We ran r²SCAN on Au4PbSiP2Sb2 in Amm2 (remark: doubtful: it includes the strain energy of another functional's geometry) and found that its mixing enthalpy with respect to Amm2 Au2PbPSb and Amm2 Au2SiPSb is 41.97 meV per atom.